First-principles data

formula & symmetry & case & theory & remark & result & expt. \\
\hline
PbSnI4 & No. 166 & (0001) biaxial strain, ε = +1% & optB88-vdW & - & hole effective mass (harmonic mean over directions) 0.871 m₀; E(ε) − E(0) 0.699 meV per atom; ⟨σ∥⟩ (tension positive) 0.253 GPa & - \\
ordered Sn0.125Ge0.875Se & No. 8 & (001) biaxial strain, ε = +0.8% & r2SCAN+rVV10 & doubtful & hole effective mass (harmonic mean over directions) 1.281 m₀ & - \\
InI & - & atomically thin sheet, -0.8% in-plane biaxial strain & DFT-PBEsol & - & hole effective mass (harmonic mean over directions) 0.236 m₀; E(ε) − E(0) 0.999 meV per atom; mean normal membrane stress (tension positive) -0.232 N/m & - \\
ordered Sn0.5Ge0.5O2 & No. 31 & +4.5% strain along the [100] axis, no transverse cell relaxation & DFT-PBEsol & - & hole effective mass (harmonic mean over directions) 1.505 m₀; applied uniaxial stress (σ > 0 for tension) 16.14 GPa & - \\
ordered Sn0.75Ge0.25O & No. 12 & - & GLLB-SC & - & hole effective mass (harmonic mean over directions) 1.252 m₀ & - \\
SiO2 & No. 15 & +1.6% uniaxial deformation along [001] & DFT-PBEsol & doubtful & hole effective mass (harmonic mean over directions) 2.151 m₀ & - \\
Li2ZrTeO6 & No. 146 & - & r2SCAN+D3(BJ)-ATM+SOC & doubtful & hole effective mass (harmonic mean over directions) 2.474 m₀ & - \\
PAsO4 & No. 62 & (100) biaxial strain, ε = -1% & r2SCAN+D3(BJ) & doubtful & hole effective mass (harmonic mean over directions) 3.488 m₀ & - \\
Na4H3F & No. 221 & +0.5% uniaxial deformation along [110] & DFT-PBEsol & doubtful & hole effective mass (harmonic mean over directions) 1.398 m₀ & - \\
PbSrSn2O6 & No. 25 & - & DFT (r2SCAN) & doubtful & hole effective mass (harmonic mean over directions) 1.622 m₀ & - \\
ZrNCl & R-3m & -1.5% biaxial strain in the (0001) plane & r2SCAN+D3(BJ) & - & hole effective mass (harmonic mean over directions) 0.876 m₀; E(ε) − E(0) 6.531 meV per atom; ⟨σ∥⟩ (tension positive) -3.996 GPa & - \\
Al2NP & No. 115 & in the Ga2NP lattice & DFT-PBE & - & hole effective mass (harmonic mean over directions) 0.488 m₀; Hill shear modulus 63.44 GPa; Hill Young's modulus EH 155.9 GPa; elastic stiffness constant C11 196.8 GPa; elastic stiffness constant C12 36.95 GPa & - \\
TaNbO5 & Pm & -1% uniaxial strain along [100] & rev-vdW-DF2 & doubtful & hole effective mass (harmonic mean over directions) 2.093 m₀ & - \\
CsPbCl2I & Pmmm & - & DFT-PBE & - & hole effective mass (harmonic mean over directions) 1.060 m₀ & - \\
CdHg5Te6 & No. 5 & (001) biaxial strain, ε = +2% & DFT-PBE & - & hole effective mass (harmonic mean over directions) 0.635 m₀; E(ε) − E(0) 2.274 meV per atom; ⟨σ∥⟩ (tension positive) 0.535 GPa & - \\
ZnTlAlO4 & R3m & - & PW91 & doubtful & hole effective mass (harmonic mean over directions) 2.132 m₀ & - \\
LiCoOSe & R3m & at 4.5 GPa & DFT (r2SCAN) & doubtful & hole effective mass (harmonic mean over directions) 3.228 m₀ & - \\
In2Ga3As3P2 & No. 160 & - & MS2 & - & hole effective mass (harmonic mean over directions) 0.148 m₀ & - \\
Cd2Zn2Se3Te & Pmm2 & - & revPBE & doubtful & hole effective mass (harmonic mean over directions) 0.192 m₀ & - \\
Li2TaNbO6 & No. 146 & -2% uniaxial deformation along [0001] & optB88-vdW & doubtful & hole effective mass (harmonic mean over directions) 2.411 m₀ & - \\
HfZrSn2S8 & No. 6 & (001) biaxial strain, ε = +2% & PBE+D3(BJ) & - & hole effective mass (harmonic mean over directions) 0.639 m₀; E(ε) − E(0) 4.798 meV per atom; ⟨σ∥⟩ (tension positive) 1.656 GPa & - \\
ordered Cd0.5Zn0.5S & No. 160 & applied [11-20]–[1-100] shear of +3.38% & DFT-PBE & - & hole effective mass (harmonic mean over directions) 0.362 m₀; E(ε) − E(0) 2.096 meV per atom; tangential stress 0.866 GPa & - \\
La4LuSc3O12 & No. 2 & applied [010]–[100] shear of +4.5% & DFT-PBE & - & hole effective mass (harmonic mean over directions) 1.162 m₀ & - \\
Sc2Ge2S5 & No. 164 & - & DFT (LDA) & - & hole effective mass (harmonic mean over directions) 0.395 m₀; Hill shear modulus 30.69 GPa; Hill Young's modulus EH 77.50 GPa; elastic stiffness constant C11 128.9 GPa; elastic stiffness constant C12 34.76 GPa & - \\
TiO2(B) & C2/m & +1.2% biaxial strain in the (010) plane & GFN1-xTB (tight binding) & - & hole effective mass (harmonic mean over directions) 2.833 m₀; E(ε) − E(0) 2.168 meV per atom; ⟨σ∥⟩ (tension positive) 2.631 GPa & unstrained TiO2 (anatase, I41/amd): hole mass 0.8 m_e (298 K) \\
CsPbI3 & No. 140 & +2.4% uniaxial deformation along [100] & DFT-PBEsol & - & hole effective mass (harmonic mean over directions) 0.185 m₀; E(ε) − E(0) 0.802 meV per atom; applied uniaxial stress (σ > 0 for tension) 0.236 GPa & - \\
α-Mg2SiO4 & - & -4.5% uniaxial deformation along [100] & DFT-PBEsol & - & hole effective mass (harmonic mean over directions) 1.944 m₀; E(ε) − E(0) 11.95 meV per atom; applied uniaxial stress (σ > 0 for tension) -7.960 GPa & - \\
Ta2O5 & No. 65 & (010) biaxial strain, ε = -1.5% & DFT (LDA) & - & hole effective mass (harmonic mean over directions) 1.984 m₀; E(ε) − E(0) 11.13 meV per atom; ⟨σ∥⟩ (tension positive) -8.520 GPa & - \\
YLiTi2O6 & No. 31 & - & DFT-PBEsol & - & hole effective mass (harmonic mean over directions) 1.695 m₀ & - \\
Cs2PbO3 & No. 36 & at p = 1 GPa & TPSS & doubtful & hole effective mass (harmonic mean over directions) 3.068 m₀ & - \\
Na2KS3 & No. 38 & - & GLLB-SC & - & hole effective mass (harmonic mean over directions) 1.710 m₀ & - \\
InAl4BN6 & Cm & at 3 GPa & GLLB-SC & doubtful & hole effective mass (harmonic mean over directions) 1.020 m₀ & - \\